Crystal; Functional; Result
R-3c Al2O3(01-12) on I41/a SrWO4(101); r2SCAN+rVV10 with HSE06 band edges; "VBO (Al₂O₃ relative to SrWO₄) 1.10 eV; CBO (Al₂O₃ relative to SrWO₄) 3.35 eV"
AlN(0001)B [P6₃mc]/6H SiC(0001)A interface, fit 3; r2SCAN+rVV10 with HSE06 band edges; "VBO (AlN relative to SiC) -2.45 eV; CBO (AlN relative to SiC) 0.283 eV"
R-3m NaScO2(0001) on P63mc GaN(0001)A; r2SCAN+rVV10 with HSE06 band edges; "VBO (NaScO₂ relative to GaN) -1.99 eV; CBO (NaScO₂ relative to GaN) 0.598 eV"
TiCoSb(110) [F4̄3m]/Pb₂O₃(101̄) [P2₁/c] interface; r2SCAN+rVV10 with HSE06 band edges; "VBO (TiCoSb relative to Pb₂O₃) 1.07 eV; CBO (TiCoSb relative to Pb₂O₃) 0.486 eV"
Fm-3m NaCl(100) on F-43m CdTe(110); r2SCAN+rVV10 with HSE06 band edges; "VBO (NaCl relative to CdTe) -2.16 eV; CBO (NaCl relative to CdTe) 3.23 eV"
PtF₄(100) [Fdd2]/SnF₄(001) [I4/mmm] interface; r2SCAN+rVV10 with HSE06 band edges; "VBO (PtF₄ relative to SnF₄) 2.34 eV; CBO (PtF₄ relative to SnF₄) 0.104 eV"
SnF₄(001) [I4/mmm]/HfO₂(001) [P4₂/nmc] interface; r2SCAN+rVV10 with HSE06 band edges; "VBO (SnF₄ relative to HfO₂) -1.73 eV; CBO (SnF₄ relative to HfO₂) -2.49 eV"
TiO₂(100) [P4₂/mnm]/SnS(100) [Pnma] interface; r2SCAN+rVV10 with HSE06 band edges; "VBO (TiO₂ relative to SnS) -2.99 eV; CBO (TiO₂ relative to SnS) -0.845 eV"
AlInP₂(112) [P4̄m2] [zincblende (110)]/Lu₂O₃(110) [Ia3̄] interface; r2SCAN+rVV10 with HSE06 band edges; "VBO (AlInP₂ relative to Lu₂O₃) 1.67 eV; CBO (AlInP₂ relative to Lu₂O₃) -1.86 eV"
SrZn₂As₂(0001) [P3̄m1]/CdS(111)A [F4̄3m] interface; r2SCAN+rVV10 with HSE06 band edges; "VBO (SrZn₂As₂ relative to CdS) 1.77 eV; CBO (SrZn₂As₂ relative to CdS) 0.749 eV"
R-3c AlF3(01-12) on Fd-3m ZnAl2S4(100); r2SCAN+rVV10 with HSE06 band edges; "VBO (AlF₃ relative to ZnAl₂S₄) -4.59 eV; CBO (AlF₃ relative to ZnAl₂S₄) 2.75 eV"
Pm-3m LaAlO3(110) on R3c BiAlO3(11-20); r2SCAN+rVV10 with HSE06 band edges; "VBO (LaAlO₃ relative to BiAlO₃) -0.195 eV; CBO (LaAlO₃ relative to BiAlO₃) 0.993 eV"